DFT results

When an O atom (bonded to 2 Al at 1.82 to 1.83 Å and 1 Ga at 1.95 Å; 2.5 Å from the defect's centre; 1.0 Å into the amorphous Al2O3 from the interface at the Ga face (0001) of Al0.25Ga0.75N) at an O vacancy (charge +1; spin moment 1 μB; 3.0 Å into the amorphous Al2O3 from the interface at the Ga face (0001) of Al0.25Ga0.75N) in a stack of Al2O3 film on the Al0.25Ga0.75N(0001) substrate is calculated with PBEsol ΔSCF on HSE06 geometries (remark: atoms' shifts narrowly missed their lab check; one small model of the interface; the glass has partly ordered; the mean of any spin-split line), the core-level O 1s binding-energy shift (relative to the mean line inside the amorphous Al2O3 without the defect) is -0.12 eV.
When the aqueous-phase reaction between HBr and AlCl2(SbH2)(H2O) forming AlBrCl2(H2O) and SbH3 (purely implicit solvation in pure water, undissociated molecules at 1 M) is calculated with ωB97M-V/C-PCM//B3LYP-D4 (remark: checked against only a few measurements), the Gibbs energy of reaction at 25 °C is -105.8 kJ/mol.
We ran r²SCAN+rVV10 on polar o-HfO2 with 12.5% of the cations replaced by Ce (in-plane cell vectors of the polar phase's (111) plane scaled by +2% biaxial strain, own orientation of lowest energy, one special quasi-random Hf28Ce4O64 cell) (remark: not checked against measurements) and found that its energy relative to the polar Pca21 film is 0.0 meV per formula unit.
We ran r²SCAN with semicore states on an O atom (bonded to 4 In at 2.10 to 2.38 Å) in amorphous InGaO_x (In/Ga = 2/1) (quenched structure 7, no defects) (remark: such values missed their lab check; a learned potential made the glass) and found that its quadrupole coupling C_Q of ¹⁷O is -2.95 MHz.
We ran HISS on a regular Si atom (as a self-trapping site) near the interface of SiO2 on Si3N4 (within a-Si3N4, 2.4 Å beyond interface 1, first shell of 4 N) (remark: one site in one model; the same calculation in HSE06 missed its lab check) and found that its transition level above valence band of amorphous Si3N4 (0/-1) is 3.93 eV.
We ran r²SCAN on HSE06 geometries on O on N's site next to Si on Al's site in wurtzite AlN (P63mc) (charge +1, spin 1/2, about Cs symmetry, nucleus: Al with 4 N at 1.88 to 1.91 Å, 2.99 Å from the atom with the most spin, mean of 2 alike) (remark: this charge is never the stable one) and found that its quadrupole coupling eQVzz/h of ²⁷Al is 3.62 MHz and its net spin on the atom (in its Voronoi cell) is 0.008 electrons.
When Cd on Al's site in Al2SbAs (P-4m2) (an ordered alloy) is calculated with r²SCAN+rVV10 (remark: this charge state isn't settled), the distance from the Cd atom to its nearest neighbour, As (charge 0) is 2.61 Å and the displacement of the Cd atom from the lattice site (charge 0) is 0.13 Å.
We ran r²SCAN+rVV10 on the reaction O-H* + O-Hf(NEtMe)3* → (O)2Hf(NEtMe)2* + HNEtMe (later ligand exchange; following O-H* + Hf(NEtMe)4 → O-Hf(NEtMe)3* + HNEtMe; the grafted Hf is bonded to one O and one OH of the surface) on OH-terminated amorphous Ta2O5 (4.7 OH/nm²) (1.27 nm² slab cell) (remark: may be largely strain; one patch of a glass that a learned potential made) and found that its length of the new Hf-O bond in the product is 2.05 Å.
We ran DFT-r2SCAN on Zn_i at the Al-terminated core of the 30° Shockley partial in cubic AlAs (F-43m, no. 216) (Burgers vector 1/6⟨112⟩, line along ⟨110⟩, glide plane (111), core structure: glide set, with its core atoms paired along the line, one defect per 16.1 Å of line) (remark: this method missed its lab check in Si; includes the potential of a charged line, which depends on the cell) and found that its binding energy to the dislocation (positive if they attract, Fermi level 0.69 eV above the valence band) is 1.12 eV and its binding energy to the dislocation (positive if they attract, Fermi level 1.4 eV above the valence band) is 0.94 eV.
When the RuH2(PF3)4* → RuH(PF3)4* + H* step on Al-terminated RuAl(100) at a C2H5 precoverage of 4.3 nm⁻² (simulation cell of 1.61 nm² in the surface plane) is calculated with rev-vdW-DF2 (remark: this method missed its lab check on clean surfaces' barriers; the program warned about an electronic state), the energy of the transition state relative to the gas-phase reactant is 0.79 eV.
We ran DFT-PBEsol on the band of the symmetric N-H stretch of weakly hydrogen-bonded NH2 bonded to two Mo (one mode per cell) at the reacting site after the step NH3 → NH2* + H* (NH3 dissociates at a bond to H) on O/Mo(110) (2×1), 0.5 ML in threefold hollow sites (lateral cell size 1.1 nm²) (remark: such values missed their lab check in r2SCAN+rVV10; the product may have lower forms) and found that its harmonic wavenumber is 3281 cm-1.
When an O monovacancy near the interface of HfO2-capped, In-terminated InP(001) (0.3 Å into the amorphous HfO2 from interface 1, the upper cation-terminated (001) face of InP against HfO2, at a site bonded to 1 Hf + 2 In, Fermi level at the VBM of InP, against O2 molecules) is calculated with DFT-HSE06 (remark: one site in one model; includes a wider rearrangement of the stack; not checked against measurements), the formation energy (charge +1) is 1.12 eV and the formation energy (charge 0) is 1.97 eV.
When the aqueous cleavage of the Si-As bond of SiF3-AsH2 (a cluster model of arsenic-doped silicon) by HF (3 further explicit waters, etchant at 1 mol/L, associative path) is calculated with ωB97M-V/C-PCM//B3LYP-D4 (remark: this method missed its lab check; the change with temperature is unreliable), the log10 of the Eyring rate per bond in s⁻¹ (80 °C, 1 mol/L of etchant) is 2.7.
When the reaction O-ZnEt* + H2O → O-Zn(OH)* + C2H6 (co-reactant's ligand exchange; following O-H* + ZnEt2 → O-ZnEt* + C2H6; the grafted Zn is bonded to one O and one OH of the surface) on hydroxylated monoclinic HfO2(-111), with 2.3 terminal OH and 2.3 bridging OH per nm² (1.31 nm² cell) is calculated with r²SCAN+rVV10, the Bader charge of the reacting Zn atom at the transition state is 1.24 e, the Bader charge of the reacting C atom at the transition state is -0.38 e, the Bader charge of the reacting O atom at the transition state is -1.24 e and the Bader charge of the reacting H atom at the transition state is 0.43 e.
When the band of the antisymmetric C-H stretch of CH3 bonded to N (the lower in wavenumber of 2 such; 6 modes per cell) at the reacting site after the step Ge-O-H* + Hf(NMe2)4 → Ge-O-Hf(NMe2)3* + HNMe2 (earlier: GeCl4 binds at O-H and loses Cl as HCl, then H2O replaces the grafted group's Cl with OH, releasing HCl (three times)) on α-cristobalite SiO2(101) surface with 4.9 single silanol groups per nm² (lateral cell size 1.6 nm²) is calculated with rev-vdW-DF2 (remark: such values missed their lab check in r2SCAN+rVV10; the product may have lower forms), the harmonic wavenumber (intensity-weighted mean) is 2892 cm-1.
We ran r²SCAN+rVV10 on a single Mo adatom on Al(111) with Zr in a quarter of its top layer (remark: the adatom is metastable, as it's lower once it enters or rearranges the surface; functionals disagree on its spin; the added element's arrangement is assumed) and found that its energy change on exchange with a surface atom is -2.229 eV.
When gaseous Ti(GeH3)(NMe2)3 (name: tris(dimethylamido)(germyl)titanium) is calculated with B2GP-PLYP-D3(BJ)//ωB97X-D3(BJ) (remark: not checked against measurements), the vertical ionization energy is 7.80 eV, the adiabatic ionization energy is 7.19 eV, the vertical electron affinity is -0.46 eV, the adiabatic electron affinity is 0.55 eV and the anion vertical detachment energy is 1.15 eV.
When the gas-phase oxidative addition Ru(PhEt) + PH3 → RuH(PhEt)(PH2) (PhEt: ethylbenzene) is calculated with ωB97X-D3(BJ), the P-H distance (reacting bond in the second reactant) is 1.42 Å, the P-H Mayer bond order (reacting bond in the second reactant) is 0.98 and the Hirshfeld charge on the P in the second reactant is 0.02 e.
When interstitial Mo in cubic BAs (F-43m) (neutral) is calculated with HSE06 (partly with r²SCAN force constants) + T-matrix and Boltzmann transport (remark: the same calculation in r2SCAN missed its lab check; from a small supercell, whose images affect the defect strongly), the lattice thermal conductivity at 300 K (1e17 defects/cm³) is 1540 W/(m K), the lattice thermal conductivity at 300 K (1e18 defects/cm³) is 1060 W/(m K), the lattice thermal conductivity at 300 K (1e19 defects/cm³) is 337 W/(m K) and the lattice thermal conductivity at 300 K (1e20 defects/cm³) is 91.3 W/(m K).
When the W-doped Σ3 (111)[1-10] coherent twin grain boundary of fcc Ir (segregant areal density 1.3 nm^-2) is calculated with DFT-r2SCAN (remark: this method missed its lab check), the segregation energy from its most stable site in bulk Ir (negative if bound) (most stable site) is -0.08 eV.
We ran DFT-HSE06 on an interstitial molybdenum atom (Mo_i) in zincblende GaAs (lowest formation energy configuration for each q) and found that its lowest principal value of the elastic dipole (positive if it expands the crystal) (charge +2, Fermi level at the valence band top) is 4.6 eV, its middle principal value of the elastic dipole (positive if it expands the crystal) (charge +2, Fermi level at the valence band top) is 6.1 eV and its highest principal value of the elastic dipole (positive if it expands the crystal) (charge +2, Fermi level at the valence band top) is 6.1 eV.
When the gallium–hydrogen complex (Ga_Ti–H_i) in rutile TiO2 (charge -1, spin 1/2, about C1 symmetry, nucleus: O with 3 Ti at 1.86 to 2.04 Å, 2.04 Å from the atom with the most spin) is calculated with DD-PBE0 on HSE06 geometries, the isotropic ¹⁷O hyperfine coupling a is 5.20 MHz, the axial ¹⁷O hyperfine coupling b (A∥ = a + 2b) is -2.52 MHz and the net spin on the atom (in its Voronoi cell) is 0.013 electrons.
We ran PBEsol on r²SCAN geometries on Ir solute in tetragonal Nb4N3 (I4/mmm, no. 139) (chemical-potential range limited by precipitation of the pure elements or by vacancies forming spontaneously, without other compounds as competing phases) (remark: the same calculation in r2SCAN missed its lab check; this route is in doubt) and found that its equilibrium activation energy of diffusion by Nb vacancies, from its most stable site (Nb-rich) is 5.27 eV and its equilibrium activation energy of diffusion by Nb vacancies, from its most stable site (N-rich) is 3.24 eV.
We ran ωB97M-V//ωB97X-D3(BJ) on the gas-phase dissociation Hf(OMe)4(OMe2)⁺ (rearranged) → Hf(OMe)4⁺ + Me2O (remark: not checked against measurements) and found that its dissociation energy at 0 K is 1.60 eV.
We ran r²SCAN+rVV10 on an isolated Si adatom on Mg(0001) and found that its energy change on exchange with a surface atom is -0.606 eV.
When the yttrium–yttrium complex (Y_Hf–Y_Hf) in zircon-type HfSiO4 (charge 0, spin 1, about C2h symmetry, nucleus: O with 1 Si at 1.61 Å, 1 Y at 2.20 Å and 1 Hf at 2.23 Å, 2.91 Å from the atom with the most spin, mean of 4 alike) is calculated with DFT-HSE06, the principal ¹⁷O hyperfine value (smallest in size) is -0.13 MHz, the principal ¹⁷O hyperfine value (middle in size) is 0.49 MHz, the principal ¹⁷O hyperfine value (largest in size) is -8.95 MHz and the core-polarization part of the isotropic ¹⁷O hyperfine coupling is 2.61 MHz.
When the recoil ejection of SiCl from the surface of (2×1)-reconstructed Si0.5Ge0.5(100) surface with every dimer atom capped by a single Cl (collective outward-normal kick to SiCl, 2 Si-Si and 1 Si-Ge surface bonds, Si 2.10 Å below the highest atom, 1.22 nm² cell, 0 K) is calculated with DFT-r2SCAN (remark: Bader's method divides the host's own bonds unreliably), the Bader charge of the kicked Si (before the kick) is 0.76 e, the mean Bader charge of the Ge bonded to it (before the kick) is 0.30 e and the mean Bader charge of the Si bonded to it (before the kick) is 0.23 e.
When Hf(CH3O)(MeCp) adsorbed on Si-terminated HfSi(210) (axes b < c < a) is calculated with rev-vdW-DF2, the net Bader charge on the adsorbate is 0.27 e, the work function change on adsorption (one adsorbate per 1.07 nm²) is -1.07 eV and the highest harmonic wavenumber of the adsorbate is 3143 cm-1.
We ran rev-vdW-DF2 on S/InAs(110) (single adatom, bare surface) (remark: not checked against measurements) and found that its adsorption energy from the free atom (negative if bound) is -3.185 eV.
We ran PBEsol on HSE06 geometries on Mg on Al's site next to Y on Al's site in α-Al2O3 (R-3c) (charge 0, spin 1/2, about C1 symmetry, nucleus: O with 4 Al at 1.86 to 1.99 Å, 2.55 Å from the atom with the most spin) and found that its isotropic ¹⁷O hyperfine coupling a is -4.35 MHz, its axial ¹⁷O hyperfine coupling b (A∥ = a + 2b) is -11.5 MHz, its quadrupole coupling eQVzz/h of ¹⁷O is 1.50 MHz and its net spin on the atom (in its Voronoi cell) is 0.070 electrons.
When an As vacancy with added 2 F near the interface of Al2O3 on As-terminated GaAs(001) (0.7 Å into the GaAs from interface 1, the upper As-terminated (001) face of GaAs against Al2O3) is calculated with DFT-r2SCAN (remark: one site in one model; includes a wider rearrangement of the stack; the defect moves or rebonds away from this site; not checked against measurements), the passivation reaction energy (negative if exothermic) exchanging atoms with F2 molecules (Fermi level at mid-gap of GaAs) is -10.59 eV and the passivation reaction energy (negative if exothermic) from 2 HF, releasing H2 (Fermi level at mid-gap of GaAs) is -4.96 eV.
When the magnesium–scandium complex (Mg_Ga–Sc_Ga) in wurtzite GaN (defect charge of -1) is calculated with DFT-r2SCAN (remark: such values missed their lab check, which had only other elements), the initial-state Ga 2p binding-energy shift from the perfect crystal (one atom 2.8 Å from the defect's centre) is -0.50 eV, the initial-state Ga 2p binding-energy shift from the perfect crystal (one atom 4.0 Å from the defect's centre, the lower in value of 2 sorts there) is -0.47 eV, the initial-state Ga 2p binding-energy shift from the perfect crystal (one atom 4.0 Å from the defect's centre, the higher in value of 2 sorts there) is -0.28 eV, the initial-state Ga 2p binding-energy shift from the perfect crystal (mean over 2 atoms 4.2 Å from the defect's centre) is -0.46 eV and the initial-state Ga 2p binding-energy shift from the perfect crystal (mean over 2 atoms 4.6 Å from the defect's centre) is -0.46 eV.